DFT results

We ran WC on tetragonal ScYN$_2$ [P4/mmm, No. 123] (remark: doubtful) and found that its elastic constant C44 is 140.2 GPa, its Poisson's ratio (Hill average) is 0.196, its longitudinal speed of sound in a polycrystal is 8.389 km/s, its transverse speed of sound in a polycrystal is 5.161 km/s and its elastic Debye temperature is 722.6 K.
When CsCl-type AgSc is calculated with LDA, the elastic constant C44 is 51.17 GPa, the Poisson's ratio (Hill average) is 0.354, the longitudinal speed of sound in a polycrystal is 4.637 km/s, the transverse speed of sound in a polycrystal is 2.202 km/s and the elastic Debye temperature is 278.0 K.
When tetragonal NbTaTe$_8$ [P422, No. 89] is calculated with PBE, the elastic constant C44 is 12.21 GPa.
We ran PET-OMat-S (machine-learned potential) on hexagonal AgNi [P$\bar{6}$m2, No. 187] and found that its elastic constant C44 is 38.82 GPa.
We ran PBEsol on cubic Hf$_2$Co [Fm$\bar{3}$m, No. 225] and found that its elastic constant C44 is 5.99 GPa and its Poisson's ratio (Hill average) is 0.419.
When IrRh2Al [P4/mmm] is calculated with PET-OMat-S (machine-learned potential), the elastic constant C44 is 140.0 GPa, the Poisson's ratio (Hill average) is 0.276, the longitudinal speed of sound in a polycrystal is 5.549 km/s, the transverse speed of sound in a polycrystal is 3.085 km/s and the elastic Debye temperature is 424.3 K.
We ran PET-OMat-S (machine-learned potential) on tetragonal Ni$_6$SiS$_2$ [I4mm, No. 107] and found that its elastic constant C44 is 68.40 GPa, its Poisson's ratio (Hill average) is 0.320, its longitudinal speed of sound in a polycrystal is 5.857 km/s, its transverse speed of sound in a polycrystal is 3.015 km/s and its elastic Debye temperature is 437.0 K.
When rhombohedral LiBiO$_3$ (lithium bismuthate) [R$\bar{3}$c, No. 167] is calculated with MACE-MPA-0+D3(BJ) (machine-learned potential), the elastic constant C44 is 55.12 GPa.
We ran PET-OMat-S (machine-learned potential) on hexagonal Zr$_6$BSnSi [P$\bar{6}$, No. 174] and found that its elastic constant C44 is 72.32 GPa.
We ran PBEsol on cubic PtNbSi [F$\bar{4}$3m, No. 216] and found that its elastic constant C44 is 39.83 GPa, its Poisson's ratio (Hill average) is 0.422, its longitudinal speed of sound in a polycrystal is 4.859 km/s, its transverse speed of sound in a polycrystal is 1.781 km/s and its elastic Debye temperature is 231.9 K.
When tetragonal Ir$_6$ZrHfB [P4mm, No. 99] is calculated with SevenNet-0 (machine-learned potential), the elastic constant C44 is 55.03 GPa.
In the lab, CuGaS2 (I-42d) shows a Debye temperature of 356 K (single crystal). When tetragonal CuGaS$_2$ (copper gallium sulfide) [P4/mmm, No. 123] is calculated with PET-OMat-S (machine-learned potential), the elastic constant C44 is 42.70 GPa, the Poisson's ratio (Hill average) is 0.295, the longitudinal speed of sound in a polycrystal is 5.237 km/s, the transverse speed of sound in a polycrystal is 2.825 km/s and the elastic Debye temperature is 372.7 K.
We ran SevenNet-l3i5 (machine-learned potential) on hexagonal SiTa [P6$_3$/mmc, No. 194] (remark: doubtful: it relaxed to a cell whose proportions differ from the given one's by over 8%) and found that its elastic constant C44 is 159.9 GPa, its Poisson's ratio (Hill average) is 0.311, its longitudinal speed of sound in a polycrystal is 5.187 km/s, its transverse speed of sound in a polycrystal is 2.718 km/s and its elastic Debye temperature is 355.9 K.
When hexagonal Os$_3$LaSi$_2$ [P6/mmm, No. 191] is calculated with PET-OMat-S (machine-learned potential), the elastic constant C44 is 101.1 GPa, the Poisson's ratio (Hill average) is 0.337, the longitudinal speed of sound in a polycrystal is 4.932 km/s, the transverse speed of sound in a polycrystal is 2.447 km/s and the elastic Debye temperature is 317.5 K.
When tetragonal Sr$_2$AsH [P4/mmm, No. 123] is calculated with PBE, the elastic constant C44 is 14.72 GPa, the Poisson's ratio (Hill average) is 0.217, the longitudinal speed of sound in a polycrystal is 4.206 km/s, the transverse speed of sound in a polycrystal is 2.530 km/s and the elastic Debye temperature is 278.6 K.
When rhombohedral TiRuSi$_4$ [R$\bar{3}$m, No. 166] is calculated with MACE-MPA-0 (machine-learned potential), the elastic constant C44 is 91.67 GPa.